DFT results

MnZnTiO4 [#74], +0.75% uniaxial strain along [001] | LDA | magnetic moment 0.7 μB/atom
Pb2Al [#139] | WC (remark: doubtful) | mean Fermi velocity 8.983 10⁵ m/s
HfSi6C7 [#160] | PBE | hole mass (harmonic mean over directions) 0.823 m_e
In2GaN3 [#156] | HSEsol | calculated band gap 1.0 eV
hafnium titanate [#115] | GW (G₀W₀@LDA) | calculated smallest direct gap 4.043 eV
Pb2SnTiO6 [#225] | PBEsol | electron effective mass 0.28 m_e
scandium orthoaluminate [#8] | SCAN | calculated band gap 4.6 eV
rhenium ditelluride [#160] | rev-vdW-DF2 | density of states within about 0.2 eV of the Fermi level 0.813 states/eV per atom | mean Fermi velocity 2.537 10⁵ m/s
nickel sulphide [#36] | PBEsol | density 4.934 g/cm³ | mean distance to the nearest neighbour 2.151 Å | lattice constant a 3.400 Å | lattice constant b 5.908 Å | lattice constant c 6.082 Å | mean distance from the Ni site to its 4 nearest neighbours 2.156 Å [experimental value: NiS (γ (millerite), R3m): density 5.348 g/cm³ (298 K, precipitated from weakly acid solution, X-ray lattice constants)]
AgBeN [#14] | PBE+D4 | hole mass (harmonic mean over directions) 0.738 m_e
MgCdZn2O4 [#25], -3% biaxial strain in the (100) plane | MACE-MPA-0 (machine-learned potential) | volume 13 Å³/atom
In2NP [#187] | PBE+D3(BJ) | calculated band gap 0.0 eV
Al2TeSe [#186] | LDA | hole mass (harmonic mean over directions) 0.316 m_e | shear modulus (Hill average) 16.85 GPa | Young's modulus (Hill average) 42.28 GPa | elastic constant C11 86.39 GPa | elastic constant C12 22.32 GPa
TaWS2Se2 [P3m1] | r2SCAN+rVV10 (remark: doubtful) | density of states within about 0.4 eV of the Fermi level 0.322 states/eV per atom
NbMnC [#30], +3.6% uniaxial strain along [001] | PBEsol | volume 12 Å³/atom
Ga5Al3P4As4 [#160], -1% biaxial strain in the (10-10) plane | MACE-MPA-0 (machine-learned potential) | energy relative to the unstrained cell 2.062 meV/atom | mean in-plane stress, positive in tension -1.501 GPa